DFT (r2SCAN) run on Pb₃HgTe₄ in P1, P1 chemical order, 46% hetero-pairs (remark: doubtful) finished: hole mass (harmonic mean over directions) = 0.190 m_e
vdW-DF2 run on CoTeBr in P3m1 (remark: doubtful) finished: hole mass (harmonic mean over directions) = 1.743 m_e
DFT (r2SCAN) run on X2-Y2SiO5 in C2/c, +1% biaxial strain in the (001) plane (remark: doubtful) finished: hole mass (harmonic mean over directions) = 2.152 m_e
DFT (LDA) run on C22H8NiO6S12 in P21/c, at 3 GPa finished: hole mass (harmonic mean over directions) = 1.187 m_e
DFT (r2SCAN) run on rhombohedral KNbO3 in R3m, +1.5% shear strain between [11-20] and [1-100] (remark: doubtful) finished: hole mass (harmonic mean over directions) = 1.569 m_e
DFT (PBEsol) run on YIn₃AlN₅ in Imm2 finished: hole mass (harmonic mean over directions) = 0.614 m_e, shear modulus (Hill average) = 46.38 GPa, Young's modulus (Hill average) = 125.3 GPa, Poisson's ratio (Hill average) = 0.351, longitudinal speed of sound in a polycrystal = 5.823 km/s
DFT (PBEsol) run on NaAgO₂ in Cmcm finished: hole mass (harmonic mean over directions) = 2.043 m_e
DFT (r2SCAN) run on CsRbCu2H4 in F-43m finished: hole mass (harmonic mean over directions) = 0.865 m_e
r²SCAN+rVV10 run on TaReTe₄ in Pmma finished: hole mass (harmonic mean over directions) = 1.128 m_e, highest zone-centre vibration of the computed cell = 238.4 cm⁻¹, median energy of the optical transitions = 3.225 eV, energy relative to the Pmmn order = 3.039 meV/atom
r²SCAN+D3(BJ) run on BaPbF₆ in R-3 (remark: doubtful) finished: hole mass (harmonic mean over directions) = 4.496 m_e
DFT (LDA) run on C₈H₂Cl₄O₄ in C2/m, at 3 GPa finished: hole mass (harmonic mean over directions) = 3.298 m_e
DFT (r2SCAN) run on RbAu₂PSe₄ in I222, biaxial ε_∥ = +1.5%, (001) plane finished: hole mass (harmonic mean over directions) = 0.671 m_e, energy relative to the unstrained cell = 1.896 meV/atom, mean in-plane stress, positive in tension = 0.678 GPa
DFT (PBEsol) run on ScHfNO₂ in I2₁2₁2₁ finished: hole mass (harmonic mean over directions) = 0.951 m_e
DFT (r2SCAN) run on SnPb₅S₂Se₄ in C2/m (remark: doubtful) finished: hole mass (harmonic mean over directions) = 0.128 m_e
DFT (PBEsol) run on SrCaW₂O₈ in I-4 (remark: doubtful) finished: hole mass (harmonic mean over directions) = 2.234 m_e
vdW-DF3-opt1 run on LiS in P6₃/mmc finished: hole mass (harmonic mean over directions) = 0.881 m_e